Calculated properties

r2SCAN gives CsPaV2O7 (P4/mmm) a basal-plane hole effective mass of 5.6 m_e.
r2SCAN predicts that CrVO4-type aluminum orthophosphate has a hole effective mass along the a axis of 1.0 m_e, a m*_h,∥c of 3.2 m_e and a hole effective mass along the b axis of 6.9 m_e.
r2SCAN+rVV10 predicts that Ag2SrGeSe4 (Pmn2_1) has a hole effective mass along the b axis of 0.38 m_e, a hole effective mass along the a axis of 1.1 m_e and a m*_h,∥c of 1.8 m_e.
r2SCAN+U predicts that the lithium indium chromium oxide Li2InCrO4 (I-4m2) has a basal-plane hole effective mass of 3.4 m_e and a m*_h,∥c of 8.0 m_e.
r2SCAN+rVV10 gives SrSbS2F (P4/nmm) a basal-plane hole effective mass of 0.053 m_e and a m*_h,∥c of 3.4 m_e.
r2SCAN+rVV10 gives C13H10BrN3O3 (P-1) a m_h* at 13° from [110] of 0.86 m_e and a [1−10] hole mass of 2.9 m_e.
r2SCAN predicts that GaSbF6 (C2/m) has a hole effective mass along the b axis of 0.98 m_e, a m*_h,∥c of 1.4 m_e and a hole effective mass along a* of 19 m_e.
r2SCAN gives the cerium neptunium oxide CeNp3O8 (Cmmm) a m*_h,∥c of 4.7 m_e, a hole effective mass along the a axis of 5.2 m_e and a hole effective mass along the b axis of 6.4 m_e.
r2SCAN gives the strontium calcium rhodium oxide SrCa2RhO6 (P2_1/c) a m* of holes at 13° from the c-axis of 9.4 m_e, a hole effective mass along the b axis of 20 m_e and a hole mass 13° off the bc-plane normal of 50 m_e.
r2SCAN+U+rVV10 predicts that the barium manganese chloride BaMnCl6 (C2/c) has a hole effective mass along the a axis of 3.8 m_e and a hole effective mass along the b axis of 5.0 m_e.
r2SCAN+rVV10 gives Si2C2H3Cl5 (P-1) a hole effective mass m_h* at 18° from the b* axis of 1.4 m_e, a m* of holes at 20° from the c-axis of 6.3 m_e and a valence-band hole effective mass at an angle of 22° to a of 8.8 m_e.
r2SCAN gives the potassium barium niobium oxide KBa2Nb3O10 (P4/mmm) a basal-plane hole effective mass of 1.5 m_e.
r2SCAN predicts that the silver chromium tantalum sulfide Ag2Cr3TaS8 (P1) has a m_h* at 8° from [110] of 1.1 m_e, a m_h* at 16° from [1−10] of 2.4 m_e and a hole effective mass perpendicular to the ab plane of 31 m_e.
r2SCAN+U+rVV10 gives the rubidium potassium iron bromide RbKFeBr4 (P-1) an effective mass of holes at 3° to the b-axis of 19 m_e.
r2SCAN+rVV10 predicts that BeSiSb2 (I-42d) has a basal-plane hole effective mass of 0.26 m_e and a m*_h,∥c of 0.27 m_e.
r2SCAN predicts that Fr2KAl3F12 (R-3m) has a basal-plane hole effective mass of 12 m_e and a m*_h,∥c of 32 m_e.
r2SCAN gives the barium copper ruthenium fluoride BaCuRuF7 (Cc) a valence-band hole effective mass at an angle of 4° to the reciprocal axis c* of 28 m_e and a hole effective mass along the b axis of 44 m_e.
r2SCAN gives olivine-type dilithium tetrachlorozincate a hole effective mass along the a axis of 2.3 m_e, a hole effective mass along the b axis of 3.0 m_e and a m*_h,∥c of 4.7 m_e.
r2SCAN+rVV10 predicts that Pb9O4Br10 (P4/n) has a basal-plane hole effective mass of 3.9 m_e and a m*_h,∥c of 2.7 m_e.
r2SCAN predicts that the sodium scandium neptunium sulfide Na4Sc3NpS8 (R-3m) has a basal-plane hole effective mass of 0.80 m_e.
r2SCAN+rVV10 gives C17H14O6S (P-1) a m_h* at 9° from [01−1] of 7.0 m_e, a m_h* at 14° from [111] of 13 m_e and a valence-band hole effective mass at an angle of 18° to a of 29 m_e.
r2SCAN+rVV10 predicts that the lead copper oxide Pb3CuO4 (Cmcm) has a hole effective mass along the a axis of 0.38 m_e and a m*_h,∥c of 2.1 m_e.
r2SCAN gives disodium tellurate (Pbcn) a hole effective mass along the a axis of 4.5 m_e, a hole effective mass along the b axis of 4.9 m_e and a m*_h,∥c of 21 m_e.
r2SCAN gives the lithium indium neptunium oxide Li2InNpO6 (R3) a basal-plane hole effective mass of 2.0 m_e and a m*_h,∥c of 1.5 m_e.
r2SCAN+rVV10 gives the zirconium tin sulfide Zr3Sn2S8 (C2/m) a valence-band hole effective mass at an angle of 3° to the reciprocal axis c* of 0.32 m_e, a valence-band hole effective mass at an angle of 3° to a of 0.55 m_e and a hole effective mass along the b axis of 2.0 m_e.
r2SCAN+U gives the strontium nickel fluoride SrNiF4 (Cmcm) a m*_h,∥c of 31 m_e.
r2SCAN gives KS2AtO8 (C2/m) a hole effective mass along the b axis of 3.3 m_e, a m* of holes at 16° from the c-axis of 23 m_e and a hole mass 16° off the bc-plane normal of 38 m_e.
r2SCAN gives gadolinium orthoaluminate (R-3c) a basal-plane hole effective mass of 2.2 m_e and a m*_h,∥c of 1.1 m_e.
r2SCAN gives the strontium palladium chromium oxide SrPdCr2O8 (P-3) a basal-plane hole effective mass of 4.9 m_e and a m*_h,∥c of 4.8 m_e.
r2SCAN+rVV10 gives As2Se2S (R-3m) a basal-plane hole effective mass of 0.42 m_e and a m*_h,∥c of 0.41 m_e.
r2SCAN+rVV10 predicts that the hafnium zirconium sulfide HfZr2S6 (C2/m) has a [10−1] hole mass of 0.34 m_e and a hole mass m_h (⊥ to that direction) of 2.7 m_e.
r2SCAN+rVV10 predicts that NbCs3Te2S2 (Fmm2) has a hole effective mass along the b axis of 1.0 m_e and a m*_h,∥c of 1.6 m_e.